Relaxed structures from a DFT study of interstitial Si in Al8SbAs7 (F-43m)

They can include metastable forms and reference structures, such as a clean host or a free molecule. Learned potentials proposed many of the starting structures, and made any amorphous part.

A periodic cell (Al32As28Sb4Si, charge +2), relaxed in r2SCAN:
65
Lattice="0 11.485 0 -11.485 0 0 0 0 11.485" pbc="T T T"
As -8.618 8.627 0.004
Al -4.271 1.408 1.401
Al -7.354 4.119 1.363
Al -1.403 4.276 1.407
Al -10.057 7.188 1.403
Al -4.131 7.343 1.384
Al -7.183 10.064 1.41
Al -10.007 1.456 1.492
Al -1.459 10.003 1.49
Si -5.739 5.676 2.724
As -11.472 2.858 2.864
As -5.726 2.877 2.858
As -8.593 5.732 2.857
As -2.872 5.722 2.86
As -11.471 8.605 2.862
As -5.736 8.6 2.858
As -8.605 11.478 2.865
As -2.857 11.478 2.862
Al -1.401 1.401 4.304
Al -7.261 1.489 4.269
Al -9.98 4.209 4.266
Al -1.487 7.256 4.263
Al -4.211 9.982 4.26
Al -10.056 10.055 4.307
Al -4.238 4.249 4.421
Al -7.2 7.212 4.396
Sb -11.475 5.737 5.717
As -11.47 11.473 5.738
Sb -5.727 11.481 5.717
As -2.813 2.82 5.763
As -8.607 2.862 5.769
As -5.727 5.734 5.79
As -8.63 8.637 5.753
As -2.859 8.608 5.761
Al -10.05 1.41 7.175
Al -4.24 1.469 7.233
Al -1.463 4.242 7.234
Al -7.177 4.286 7.202
Al -9.991 7.224 7.227
Al -4.281 7.182 7.203
Al -7.221 9.995 7.228
Al -1.412 10.049 7.171
As -11.471 2.86 8.595
As -5.727 2.856 8.614
As -8.607 5.737 8.612
As -2.848 5.739 8.616
As -11.47 8.605 8.593
As -5.726 8.613 8.617
As -8.601 11.471 8.595
As -2.857 11.475 8.596
Al -7.155 1.386 10.016
Al -1.474 1.476 9.967
Al -4.184 4.191 9.971
Al -10.075 4.308 10.017
Al -1.385 7.159 10.022
Al -7.275 7.28 9.974
Al -9.986 9.987 9.969
Al -4.304 10.075 10.024
As -8.678 2.784 11.385
Sb -5.737 5.723 11.432
As -2.793 8.668 11.398
As -2.837 2.845 11.483
As -11.472 5.734 11.482
Sb -11.476 11.473 11.461
As -5.727 11.478 11.481

A periodic cell (Al32As28Sb4Si, charge +4), relaxed in r2SCAN with forces of up to 0.19 eV/Å left:
65
Lattice="0 11.485 0 -11.485 0 0 0 0 11.485" pbc="T T T"
Sb -5.745 5.742 0.013
As -2.903 8.583 0.024
As -8.682 2.803 0.069
As -2.873 2.893 0.077
As -0.017 5.769 0.062
As -8.592 8.612 0.077
As -5.716 11.467 0.063
Sb -0.063 11.422 0.167
Al -4.306 1.428 1.474
Al -1.432 4.327 1.472
Al -10.057 7.179 1.474
Al -7.158 10.053 1.473
Si -10.031 1.453 1.617
Al -7.157 4.328 1.609
Al -4.274 7.211 1.567
Al -1.651 9.833 1.674
As -8.632 0.032 2.908
As -2.894 0.007 2.931
As -11.453 2.852 2.907
As -5.722 2.867 2.901
As -2.864 5.725 2.927
As -8.618 5.763 2.9
As -11.477 8.59 2.932
As -5.759 8.622 2.927
Al -7.22 1.535 4.282
Al -9.951 4.266 4.282
Al -1.514 7.217 4.322
Al -4.266 9.971 4.322
Al -1.434 1.394 4.356
Al -4.316 4.317 4.354
Al -7.168 7.17 4.352
Al -10.09 10.05 4.356
Sb -5.755 0.026 5.782
As -2.879 2.844 5.754
As -8.56 2.925 5.767
Sb -11.458 5.731 5.785
As -5.727 5.759 5.776
As -8.639 8.606 5.754
As -2.866 8.617 5.805
As -0.016 11.468 5.781
Al -10.026 1.458 7.034
Al -7.138 4.346 7.211
Al -1.596 4.321 7.181
Al -4.307 7.177 7.213
Al -7.163 9.889 7.182
Al -1.439 10.046 7.225
Al -4.238 1.485 7.291
Al -9.999 7.249 7.292
As -8.588 0.037 8.631
As -11.448 2.897 8.63
As -5.718 2.908 8.645
As -8.576 5.766 8.643
As -2.869 5.756 8.664
As -5.729 8.614 8.663
As -0.015 8.631 8.673
As -2.854 11.471 8.673
Al -10.087 1.398 10.008
Al -4.228 4.259 10.039
Al -7.228 7.258 10.038
Al -7.019 1.418 10.089
Al -1.578 1.526 10.055
Al -10.067 4.467 10.086
Al -1.435 7.175 10.099
Al -9.958 9.906 10.054
Al -4.311 10.05 10.097

A periodic cell (Al32As28Sb4Si), relaxed in r2SCAN with forces of up to 0.14 eV/Å left:
65
Lattice="0 11.485 0 -11.485 0 0 0 0 11.485" pbc="T T T"
As -5.678 0.03 0.035
Sb -0.096 0.006 0.01
As -2.89 2.9 0.019
As -0.036 5.774 0.008
As -2.9 8.607 0.031
As -8.682 2.928 0.056
As -8.558 8.641 0.099
Al -4.299 1.471 1.481
Al -10.105 1.551 1.541
Al -7.261 4.28 1.522
Al -1.481 4.353 1.453
Al -10.125 7.192 1.468
Al -4.343 7.25 1.489
Al -7.166 10.179 1.494
Al -1.542 9.958 1.554
As -2.9 0.018 2.917
As -8.678 0.058 2.907
As -5.777 2.876 2.903
As -0.082 2.928 2.918
As -8.648 5.772 2.878
As -2.952 5.761 2.862
As -0.03 8.624 2.911
As -5.782 8.657 2.892
Al -1.561 7.237 4.243
Al -7.267 1.493 4.308
Al -1.486 1.46 4.347
Al -10.034 4.274 4.267
Al -4.36 4.324 4.331
Al -7.206 7.187 4.299
Al -4.322 10.02 4.303
Al -10.081 10.076 4.323
Sb -0.093 5.719 5.733
As -8.694 8.569 5.681
As -2.906 8.633 5.738
As -0.039 0.02 5.757
As -8.649 2.892 5.77
As -2.966 2.85 5.766
As -5.783 5.762 5.759
Sb -5.908 11.392 5.856
Al -10.149 1.49 7.18
Al -4.371 1.473 7.25
Al -1.575 4.233 7.243
Al -7.204 4.307 7.194
Al -10.072 7.214 7.202
Al -4.294 7.16 7.17
Al -1.503 10.084 7.159
Al -7.384 9.75 7.389
As -2.913 0.036 8.603
As -8.608 0.125 8.631
As -0.036 2.919 8.627
As -8.676 5.718 8.579
As -2.908 5.732 8.635
As -5.626 8.603 8.64
As -0.149 8.597 8.569
As -5.795 2.888 8.659
Al -9.378 9.198 9.182
Al -7.324 7.331 9.834
Al -1.54 1.543 9.958
Al -4.306 4.276 10.025
Al -10.079 4.341 10.07
Al -1.493 7.17 10.07
Al -4.272 10.073 10.08
Al -7.179 1.49 10.192
Si -9.098 11.1 11.044
Sb -5.858 5.803 11.441

A periodic cell (Al32As28Sb4Si, charge +1, atomic moments summing to 0.4 μB), relaxed in r2SCAN with forces of up to 0.16 eV/Å left:
65
Lattice="0 11.485 0 -11.485 0 0 0 0 11.485" pbc="T T T"
As -0.029 5.737 0.004
As -8.653 8.615 0
As -2.922 8.624 0.005
As -5.793 11.483 0
Al -4.358 1.412 1.419
Al -1.466 4.275 1.386
Al -10.076 7.163 1.412
Al -7.224 10.055 1.428
Al -10.032 1.482 1.484
Al -7.288 4.245 1.484
Al -4.325 7.252 1.477
Al -1.545 10.011 1.474
As -5.797 2.849 2.841
As -2.912 5.716 2.803
As -11.467 8.666 2.816
As -0.067 2.843 2.852
As -8.67 5.737 2.87
As -5.814 8.607 2.875
As -8.654 11.482 2.867
As -2.922 11.476 2.867
Al -1.483 7.33 4.14
Al -7.284 1.483 4.244
Al -10.036 4.192 4.201
Al -4.324 9.998 4.233
Al -1.467 1.387 4.299
Al -4.41 4.269 4.278
Al -7.255 7.176 4.308
Al -10.078 10.071 4.319
Sb -5.791 0.004 5.741
As -2.904 2.831 5.729
As -8.661 2.864 5.736
Sb -11.46 5.744 5.74
As -5.829 5.746 5.737
Si -2.705 5.819 5.666
As -8.669 8.616 5.745
As -0.033 11.479 5.746
As -2.909 8.664 5.765
Al -10.079 1.414 7.171
Al -7.248 4.306 7.177
Al -4.407 7.196 7.221
Al -7.286 10.001 7.238
Al -1.466 10.09 7.206
Al -4.315 1.485 7.253
Al -1.5 4.183 7.31
Al -10.036 7.285 7.291
As -8.656 0.002 8.616
As -2.921 0.01 8.624
As -11.478 2.839 8.643
As -5.812 2.874 8.609
As -8.663 5.748 8.616
As -5.796 8.64 8.632
As -0.068 8.63 8.643
As -2.905 5.753 8.668
Al -1.542 1.484 9.997
Al -4.318 4.227 10.005
Al -7.285 7.239 9.996
Al -10.031 9.998 10.001
Al -7.224 1.425 10.058
Al -10.078 4.312 10.068
Al -1.466 7.185 10.103
Al -4.359 10.067 10.066
Sb -0.042 0.003 11.477
As -8.656 2.868 11.481
As -2.923 2.853 11.473
Sb -5.796 5.743 11.48

A periodic cell (Al32As28Sb4Si, charge +3, atomic moments summing to 0.4 μB), relaxed in r2SCAN:
65
Lattice="0 11.485 0 -11.485 0 0 0 0 11.485" pbc="T T T"
Sb -5.77 5.714 0.045
As -2.889 8.596 0.026
As -8.63 2.854 0.106
As -2.872 2.891 0.065
As -0.004 5.769 0.055
As -8.593 8.613 0.065
Sb -0.055 11.43 0.142
As -5.716 11.481 0.055
Al -4.303 1.436 1.478
Al -1.427 4.328 1.463
Al -10.049 7.182 1.478
Al -4.273 7.212 1.546
Al -7.156 10.057 1.464
Si -10.009 1.476 1.602
Al -7.189 4.296 1.667
Al -1.616 9.869 1.658
As -8.626 0.038 2.905
As -2.891 0.012 2.93
As -11.447 2.859 2.905
As -5.7 2.866 2.931
As -2.859 5.735 2.917
As -8.619 5.785 2.931
As -11.473 8.594 2.93
As -5.75 8.625 2.918
Al -7.217 1.53 4.29
Al -9.954 4.268 4.29
Al -1.501 7.22 4.317
Al -4.266 9.984 4.317
Al -1.433 1.404 4.353
Al -4.301 4.322 4.355
Al -7.163 7.184 4.356
Al -10.081 10.052 4.352
Sb -5.771 0.004 5.79
As -2.885 2.848 5.751
As -8.566 2.919 5.775
Sb -11.481 5.714 5.789
As -5.724 5.761 5.776
As -8.637 8.6 5.751
As -2.869 8.617 5.794
As -0.011 11.473 5.776
Al -10.031 1.454 7.066
Al -7.14 4.346 7.213
Al -1.614 4.304 7.208
Al -4.306 7.179 7.216
Al -7.181 9.871 7.208
Al -1.438 10.046 7.214
Al -4.253 1.482 7.274
Al -10.003 7.231 7.274
As -5.724 2.901 8.643
As -0.006 2.904 8.617
As -8.584 5.76 8.644
As -8.581 11.479 8.617
As -2.884 5.763 8.671
As -5.721 8.6 8.672
As -0.016 8.614 8.652
As -2.871 11.469 8.652
Al -10.057 1.428 10.002
Al -1.582 1.514 10.035
Al -4.245 4.262 10.045
Al -7.223 7.24 10.046
Al -9.971 9.903 10.034
Al -7.056 1.426 10.088
Al -10.059 4.428 10.088
Al -1.434 7.175 10.096
Al -4.31 10.051 10.096

A periodic cell (Al32As28Sb4Si, charge -2), relaxed in r2SCAN:
65
Lattice="0 11.485 0 -11.485 0 0 0 0 11.485" pbc="T T T"
Sb -11.444 0.043 0.036
As -5.715 11.453 0.017
As -2.826 2.864 0.056
As -8.497 2.978 0.136
Sb -5.751 5.739 0.061
Al -10.337 7.368 1.144
Al -4.276 1.379 1.439
Al -7.171 10.083 1.414
Al -9.952 1.577 1.529
Al -1.377 4.311 1.502
Al -4.24 7.232 1.517
Al -1.515 10.037 1.481
Al -7.156 4.462 1.865
As -9.02 5.971 2.468
As -5.719 8.71 2.828
As -8.599 0.003 2.876
As -2.82 0.028 2.892
As -5.651 2.776 2.887
As -2.875 5.71 2.908
As -0.052 8.675 2.853
As -11.339 2.981 2.977
Al -7.592 7.493 3.871
Al -1.466 7.207 4.246
Al -1.294 1.429 4.302
Al -7.194 1.462 4.287
Al -9.592 4.458 4.344
Al -4.209 10.014 4.266
Al -10.062 10.079 4.309
Al -4.202 4.165 4.408
As -7.012 5.359 4.464
Sb -11.41 5.735 5.735
As -2.841 8.608 5.743
As -2.713 2.747 5.777
As -8.591 2.752 5.849
As -8.646 8.692 5.751
As -11.461 11.459 5.763
Sb -5.686 11.48 5.787
Si -5.374 5.333 6.125
Al -4.332 7.198 7.146
Al -10.05 1.382 7.214
Al -1.434 4.241 7.243
Al -9.962 7.229 7.245
Al -1.413 10.037 7.169
Al -4.19 1.48 7.294
Al -7.082 4.152 7.301
Al -7.221 10.019 7.258
As -8.58 5.706 8.614
As -2.904 5.722 8.58
As -11.479 8.617 8.62
As -5.738 8.617 8.627
As -8.584 0.03 8.659
As -11.431 2.867 8.654
As -2.825 11.446 8.653
As -5.698 2.739 8.779
Al -1.467 1.503 10.017
Al -7.232 7.212 10.002
Al -1.501 7.156 9.982
Al -9.997 10.038 9.969
Al -4.235 4.237 10.055
Al -9.993 4.311 10.11
Al -4.314 10.038 10.064
Al -7.18 1.423 10.189
As -0.122 5.728 11.366
As -8.62 8.672 11.424
As -2.863 8.613 11.481

A periodic cell (Al32As28Sb4Si, charge +1, atomic moments summing to 0.4 μB), relaxed in r2SCAN with forces of up to 0.19 eV/Å left:
65
Lattice="0 11.485 0 -11.485 0 0 0 0 11.485" pbc="T T T"
Al -4.301 1.426 1.378
Al -7.233 4.25 1.446
Al -1.4 4.286 1.408
Al -10.028 7.171 1.385
Al -1.492 10.007 1.433
Al -7.17 10.067 1.409
Al -9.976 1.492 1.468
Al -4.266 7.266 1.507
As -8.598 0.01 2.85
As -2.866 0.002 2.811
As -5.752 2.845 2.804
As -8.612 5.746 2.831
As -11.412 8.683 2.791
As -0.007 2.842 2.851
As -2.844 5.729 2.865
As -5.762 8.634 2.871
Al -7.247 1.511 4.226
Al -9.981 4.22 4.179
Al -1.432 7.456 4.208
Al -4.282 10.067 4.209
Al -1.407 1.358 4.272
Al -4.368 4.199 4.291
Al -7.198 7.175 4.28
Al -10.012 10.075 4.297
Si -2.687 5.764 5.525
As -11.439 0.002 5.725
Sb -5.777 0.022 5.725
As -2.861 2.742 5.712
As -8.613 2.897 5.72
As -5.766 5.748 5.707
Sb -11.429 5.756 5.708
As -8.618 8.603 5.721
As -2.866 8.789 5.753
Al -4.309 7.229 7.133
Al -10.015 1.427 7.151
Al -1.46 4.152 7.233
Al -7.187 4.321 7.163
Al -7.235 9.984 7.217
Al -1.409 10.149 7.204
Al -4.278 1.454 7.255
Al -9.992 7.286 7.272
As -8.597 0.001 8.589
As -2.867 0.028 8.648
As -11.43 2.852 8.608
As -5.754 2.884 8.595
As -8.608 5.759 8.604
As -2.847 5.75 8.573
As -5.725 8.63 8.594
As -0.021 8.643 8.615
Al -7.17 1.428 10.031
Al -1.483 1.519 9.995
Al -10.033 4.314 10.043
Al -4.252 4.256 9.963
Al -1.419 7.174 10.047
Al -7.217 7.255 9.978
Al -9.978 10.006 9.975
Al -4.306 10.052 10.049
Sb -11.469 0.016 11.457
As -8.605 2.87 11.453
As -2.867 2.898 11.465
As -11.474 5.742 11.467
Sb -5.719 5.76 11.472
As -8.599 8.627 11.464
As -2.87 8.596 11.467
As -5.738 11.484 11.457

A periodic cell (Al32As28Sb4Si), relaxed in r2SCAN with forces of up to 0.11 eV/Å left:
65
Lattice="0 11.485 0 -11.485 0 0 0 0 11.485" pbc="T T T"
As -8.496 2.926 0.016
As -2.853 2.903 0.044
Sb -5.738 5.732 0.013
As -8.574 8.607 0.031
As -2.847 8.636 0.021
As -5.635 11.432 0.041
As -0.054 5.836 0.061
Si -8.99 0.576 0.626
Al -10.967 2.495 0.635
Al -4.276 1.439 1.445
Al -10.047 7.205 1.444
Al -1.488 4.405 1.512
Al -4.247 7.242 1.512
Al -7.088 10.011 1.465
Al -7.186 4.285 1.607
Al -1.503 9.982 1.59
As -2.873 0.015 2.917
As -5.696 2.874 2.91
As -0.072 2.943 2.949
As -8.615 5.776 2.905
As -2.923 5.787 2.942
As -11.472 8.609 2.913
As -5.714 8.575 2.92
As -8.535 11.442 2.898
Al -1.455 1.445 4.346
Al -7.22 1.524 4.262
Al -9.986 4.267 4.267
Al -1.508 7.254 4.3
Al -10.059 10.043 4.329
Al -4.246 9.98 4.287
Al -4.331 4.326 4.378
Al -7.165 7.165 4.365
As -0.001 0 5.732
Sb -5.754 11.484 5.748
As -8.604 2.888 5.751
As -2.901 2.873 5.768
As -5.774 5.724 5.819
Sb -0.003 5.745 5.754
As -8.619 8.599 5.765
As -2.875 8.624 5.799
Al -10.05 1.427 7.133
Al -1.522 4.262 7.229
Al -4.321 7.167 7.213
Al -7.226 9.971 7.243
Al -1.421 10.066 7.192
Al -4.276 1.488 7.26
Al -7.203 4.286 7.262
Al -9.99 7.198 7.271
As -0.016 2.851 8.534
As -2.862 0.013 8.619
As -2.875 5.748 8.65
As -11.477 8.61 8.611
As -5.746 8.601 8.65
As -8.619 11.483 8.58
As -5.776 2.815 8.674
As -8.691 5.669 8.706
Al -1.484 1.554 9.99
Al -4.263 4.22 10.005
Al -7.259 7.192 10.002
Al -9.93 9.956 9.972
Al -7.166 1.279 10.132
Al -1.435 7.213 10.069
Al -4.268 10.037 10.054
Al -10.257 4.237 10.158
Sb -0.043 11.407 11.439

A periodic cell (Al32As28Sb4Si, charge -1, atomic moments summing to 0.4 μB), relaxed in r2SCAN with forces of up to 0.22 eV/Å left:
65
Lattice="0 11.485 0 -11.485 0 0 0 0 11.485" pbc="T T T"
Al -4.136 1.263 1.21
Al -7.559 4.395 1.287
Al -1.462 4.349 1.417
Al -10.146 7.287 1.399
Al -7.19 10.093 1.411
Al -10.038 1.52 1.46
Al -4.29 7.252 1.48
Al -1.459 9.928 1.454
As -8.622 0.056 2.828
As -0.024 2.914 2.846
As -8.76 5.913 2.826
As -5.768 8.651 2.848
As -2.766 11.408 2.814
As -2.912 5.764 2.858
As -0.021 8.642 2.89
As -4.917 2.115 3.243
Si -6.556 3.799 3.291
Al -7.267 1.585 4.203
Al -10.004 4.305 4.221
Al -1.54 7.259 4.249
Al -4.266 10.046 4.222
Al -1.484 1.48 4.281
Al -4.379 4.372 4.332
Al -7.179 7.171 4.282
Al -10.058 10.108 4.289
Sb -5.8 0.025 5.74
As -0.017 0.058 5.712
Sb -0.032 5.772 5.737
As -8.626 8.647 5.705
As -2.898 8.663 5.742
As -8.666 2.927 5.772
As -2.866 2.955 5.763
As -5.718 5.864 5.821
Al -1.445 10.099 7.137
Al -10.097 1.483 7.168
Al -4.265 1.536 7.194
Al -7.192 4.383 7.154
Al -10.017 7.285 7.201
Al -4.33 7.271 7.235
Al -7.261 10.004 7.226
Al -1.516 4.295 7.264
As -8.644 0.039 8.566
As -2.893 0.029 8.579
As -5.767 2.916 8.576
As -0.025 2.914 8.593
As -8.644 5.794 8.595
As -2.893 5.805 8.62
As -5.769 8.671 8.634
As -0.028 8.659 8.586
Al -1.497 1.519 9.938
Al -7.197 1.465 9.979
Al -4.282 4.285 9.96
Al -10.118 4.367 9.993
Al -1.456 7.213 10.031
Al -7.26 7.274 9.983
Al -10.006 10.038 9.954
Al -4.33 10.082 10.018
As -8.733 2.858 11.345
As -5.78 0.01 11.402
As -2.851 2.915 11.408
Sb -0.035 0.011 11.45
Sb -5.785 5.754 11.466
As -0.034 5.794 11.464
As -2.907 8.624 11.452
As -8.642 8.668 11.462

A periodic cell (Al32As28Sb4Si, charge -2), relaxed in r2SCAN with forces of up to 0.18 eV/Å left:
65
Lattice="0 11.485 0 -11.485 0 0 0 0 11.485" pbc="T T T"
Sb -11.465 0.01 0.004
As -8.591 2.902 0.016
Sb -5.735 5.743 0.002
As -0.026 5.755 0.03
As -8.605 8.609 0.02
Al -4.265 1.304 1.307
Al -1.409 4.306 1.426
Al -10.077 7.17 1.431
Al -9.952 1.496 1.5
Al -4.246 7.238 1.498
Al -7.167 10.038 1.47
Al -1.476 9.987 1.486
Al -7.186 4.262 1.571
As -5.659 2.685 2.679
As -2.787 5.77 2.835
As -8.585 0.025 2.904
As -11.473 2.87 2.866
As -8.643 5.79 2.865
As -11.462 8.648 2.858
As -5.74 8.586 2.908
As -2.847 11.474 2.857
Al -4.096 4.101 4.066
Al -1.409 1.428 4.307
Al -7.191 1.593 4.277
Al -9.977 4.252 4.257
Al -1.443 7.263 4.251
Al -4.245 9.993 4.251
Al -10.094 10.116 4.325
Al -7.157 7.15 4.412
As -6.164 4.756 4.793
Sb -5.738 0.008 5.742
As -2.8 2.849 5.744
Sb -11.467 5.759 5.747
As -8.699 8.675 5.706
As -2.79 8.675 5.736
As -0.021 0.03 5.751
As -8.673 2.862 5.81
Si -6.144 6.467 6.498
Al -10.081 1.422 7.184
Al -4.252 1.513 7.225
Al -1.443 4.25 7.244
Al -7.175 4.406 7.181
Al -7.234 9.96 7.216
Al -1.403 10.087 7.187
Al -9.979 7.251 7.261
Al -4.128 7.277 7.259
As -8.605 0.008 8.604
As -2.869 0.008 8.616
As -11.47 2.863 8.641
As -5.741 2.903 8.592
As -11.483 8.638 8.633
As -8.722 5.709 8.703
As -2.789 5.743 8.652
As -5.72 8.662 8.662
Al -7.168 1.457 10.038
Al -1.484 1.492 9.988
Al -4.244 4.26 9.979
Al -7.242 7.219 9.97
Al -9.961 9.998 10.005
Al -10.105 4.316 10.123
Al -1.403 7.182 10.08
Al -4.325 10.071 10.066
As -5.769 11.445 11.448
As -2.851 2.869 11.473
As -2.867 8.628 11.479

A periodic cell (Al32As28Sb4Si, charge -2), relaxed in r2SCAN with forces of up to 0.20 eV/Å left:
65
Lattice="0 11.485 0 -11.485 0 0 0 0 11.485" pbc="T T T"
As -11.449 5.745 0.015
Sb -5.746 5.748 0.009
As -2.808 8.549 0.011
As -8.591 8.638 0.052
Sb -0.037 11.478 0.065
Al -4.573 1.66 1.172
Al -9.989 1.493 1.505
Al -7.24 4.26 1.504
Al -1.416 4.356 1.46
Al -9.982 7.125 1.458
Al -4.243 7.234 1.516
Al -7.08 10.104 1.473
Al -1.476 9.945 1.606
As -3.857 11.075 1.827
As -8.602 0.007 2.892
As -11.441 2.934 2.877
As -5.761 2.937 2.904
As -8.581 5.721 2.897
As -2.854 5.756 2.909
As -11.391 8.513 2.872
As -5.755 8.553 2.942
Si -2.227 11.106 3.553
Al -7.224 1.492 4.267
Al -9.963 4.268 4.275
Al -4.303 4.349 4.348
Al -7.177 7.141 4.34
Al -1.482 7.263 4.305
Al -10.065 10.045 4.321
Al -4.17 9.95 4.271
Al -1.323 1.573 4.413
Sb -5.71 11.473 5.724
As -8.613 2.868 5.773
As -2.866 2.927 5.791
Sb -11.467 5.74 5.777
As -5.746 5.749 5.792
As -8.593 8.613 5.759
As -11.449 11.482 5.806
As -2.91 8.515 5.869
Al -10.059 1.412 7.202
Al -4.249 1.489 7.244
Al -7.184 4.323 7.185
Al -1.461 10.047 7.196
Al -1.482 4.261 7.282
Al -4.316 7.131 7.277
Al -9.985 7.257 7.263
Al -7.195 9.992 7.254
As -11.469 2.868 8.646
As -5.761 2.89 8.602
As -8.603 5.76 8.639
As -0.008 8.611 8.647
As -8.678 11.454 8.577
As -2.878 0.015 8.662
As -2.859 5.716 8.65
As -5.695 8.647 8.685
Al -7.334 1.481 9.915
Al -1.498 1.503 10.039
Al -4.26 4.267 9.989
Al -7.231 7.277 10.02
Al -10.015 9.995 10.05
Al -10.056 4.327 10.069
Al -1.423 7.124 10.067
Al -4.277 10.13 10.231
As -5.984 0.091 11.29
As -8.634 2.892 11.479
As -2.858 2.965 11.479

A periodic cell (Al32As28Sb4Si, charge +1, atomic moments summing to 0.4 μB), relaxed in r2SCAN:
65
Lattice="0 11.485 0 -11.485 0 0 0 0 11.485" pbc="T T T"
Al -4.34 1.436 1.41
Al -1.436 4.267 1.371
Al -10.045 7.136 1.412
Al -4.275 7.229 1.438
Al -7.165 10.039 1.379
Al -10.002 1.486 1.457
Al -7.25 4.245 1.478
Al -1.575 10.024 1.498
As -8.576 0.012 2.808
As -0.005 2.868 2.835
As -2.947 5.644 2.775
As -5.754 8.607 2.821
As -0.038 8.594 2.841
As -2.913 0.035 2.88
As -5.762 2.865 2.853
As -8.6 5.76 2.868
Al -7.247 1.503 4.236
Al -9.972 4.233 4.191
Al -1.725 7.167 4.162
Al -4.329 10.017 4.211
Al -1.436 1.454 4.287
Al -4.34 4.265 4.303
Al -7.114 7.152 4.293
Al -9.907 10.134 4.327
Si -11.443 8.498 5.417
As -11.481 0.047 5.721
Sb -5.762 0.029 5.736
As -8.635 2.873 5.726
As -2.857 2.887 5.725
As -5.741 5.699 5.729
Sb -0.012 5.731 5.687
As -3.024 8.603 5.723
As -8.465 8.614 5.764
Al -1.451 10.012 7.105
Al -10.058 1.453 7.181
Al -4.232 1.491 7.221
Al -7.165 4.271 7.155
Al -4.388 7.151 7.192
Al -1.534 4.268 7.264
Al -9.907 7.215 7.26
Al -7.176 10.024 7.297
As -8.627 0.016 8.615
As -5.74 2.852 8.594
As -0.006 2.888 8.607
As -8.588 5.693 8.608
As -2.899 5.766 8.616
As -0.003 8.596 8.593
As -2.86 11.457 8.569
As -5.736 8.612 8.656
Al -7.174 1.432 10.042
Al -1.512 1.471 9.961
Al -4.266 4.237 9.976
Al -7.254 7.225 9.994
Al -1.44 7.17 10.05
Al -10.003 9.993 9.979
Al -4.294 10.058 10.04
Al -10.057 4.301 10.052
As -2.887 2.846 11.452
As -8.619 2.867 11.464
Sb -5.764 5.725 11.462
As -0.008 5.735 11.468
As -8.639 8.611 11.474
As -2.873 8.616 11.467
As -5.738 11.48 11.454
Sb -0.023 11.465 11.481

A periodic cell (Al32As28Sb4Si, charge +1, atomic moments summing to 0.4 μB), relaxed in r2SCAN with forces of up to 0.12 eV/Å left:
65
Lattice="0 11.485 0 -11.485 0 0 0 0 11.485" pbc="T T T"
Sb -11.47 0.007 0.01
As -5.739 0.014 0.046
As -8.642 2.917 0.043
As -2.864 2.878 0.043
As 0.001 5.756 0.028
As -8.587 8.611 0.048
As -2.861 8.613 0.015
Sb -5.727 5.75 0.07
Al -4.29 1.432 1.476
Al -10.007 1.508 1.523
Al -7.231 4.251 1.539
Al -1.425 4.322 1.46
Al -10.051 7.174 1.457
Al -4.235 7.253 1.531
Al -1.482 9.987 1.504
Al -7.175 10.068 1.476
As -8.624 0.013 2.897
As -2.852 0.001 2.904
As -5.734 2.853 2.903
As -0.006 2.882 2.901
As -2.87 5.742 2.892
As -8.608 5.751 2.887
As -5.729 8.639 2.9
As 0 8.612 2.882
Al -1.422 1.437 4.336
Al -7.285 1.535 4.274
Al -9.989 4.263 4.264
Al -4.311 4.312 4.314
Al -7.159 7.165 4.294
Al -1.483 7.226 4.265
Al -4.185 9.945 4.28
Al -10.082 10.064 4.304
As -2.864 2.89 5.742
As -5.736 5.746 5.724
As -8.682 8.55 5.685
Sb -5.754 11.469 5.716
As -11.476 0.008 5.763
As -8.61 2.912 5.783
Sb -0.005 5.731 5.758
As -2.843 8.586 5.793
Al -10.053 1.46 7.171
Al -7.191 4.395 7.187
Al -4.266 7.083 7.176
Al -7.269 9.777 7.182
Al -1.414 10.055 7.191
Al -4.259 1.605 7.273
Al -1.471 4.232 7.261
Al -10.031 7.226 7.267
Si -5.88 11.449 8.442
As -8.565 0.02 8.604
As -11.475 2.854 8.641
As -2.801 5.747 8.64
As -8.65 5.754 8.641
As -5.716 8.454 8.626
As -11.463 8.65 8.641
As -2.876 11.481 8.621
As -5.75 3.043 8.664
Al -1.501 1.499 10.027
Al -9.945 9.986 10.037
Al -7.159 1.566 10.139
Al -10.081 4.325 10.078
Al -4.195 4.326 10.058
Al -7.255 7.178 10.053
Al -1.399 7.196 10.082
Al -4.324 10.005 10.079

A periodic cell (Al32As28Sb4Si), relaxed in r2SCAN with forces of up to 0.13 eV/Å left:
65
Lattice="0 11.485 0 -11.485 0 0 0 0 11.485" pbc="T T T"
As -8.625 2.85 0.023
As -2.845 2.866 0.009
Sb -5.731 5.727 0.01
As -2.859 8.585 0.014
Sb -11.483 11.465 0.002
As -0.015 5.703 0.072
As -8.6 8.6 0.053
Al -4.293 1.406 1.389
Al -7.149 10.044 1.448
Al -10.001 1.466 1.514
Al -7.247 4.241 1.484
Al -1.44 4.261 1.517
Al -10.046 7.143 1.467
Al -4.227 7.18 1.52
Al -1.462 9.947 1.497
As -5.742 2.832 2.791
As -2.858 11.461 2.829
As -0.018 2.788 2.933
As -8.599 5.728 2.905
As -11.468 8.576 2.906
As -5.717 8.586 2.861
As -8.589 11.476 2.875
As -2.931 5.648 2.956
Al -7.208 1.532 4.246
Al -4.166 9.93 4.217
Al -9.988 4.199 4.257
Al -7.159 7.193 4.324
Al -1.497 7.167 4.256
Al -9.993 10.016 4.31
Al -1.411 1.25 4.393
Al -4.496 4.222 4.413
Sb -5.764 11.381 5.684
As -8.579 2.881 5.782
As -2.738 2.92 5.753
Sb -11.459 5.711 5.752
As -5.78 5.816 5.8
As -8.567 8.619 5.759
As -2.814 8.584 5.765
As -11.36 11.408 5.785
Si -3.228 0.574 6.359
Al -5.204 2.465 6.38
Al -9.999 1.416 7.184
Al -7.213 4.382 7.249
Al -9.967 7.223 7.249
Al -4.287 7.186 7.183
Al -1.327 9.982 7.204
Al -1.424 4.271 7.349
Al -7.224 9.965 7.33
As -11.424 2.85 8.645
As -2.856 5.757 8.645
As -2.766 11.423 8.632
As -5.796 2.924 8.69
As -8.652 5.761 8.68
As -11.434 8.553 8.661
As -5.715 8.586 8.654
As -8.596 11.479 8.658
Al -1.462 1.503 10.003
Al -4.227 4.247 10.01
Al -7.238 7.228 10.037
Al -9.97 9.96 10.028
Al -7.177 1.423 10.088
Al -10.06 4.299 10.118
Al -1.406 7.146 10.104
Al -4.299 10.027 10.059
As -5.727 11.46 11.474
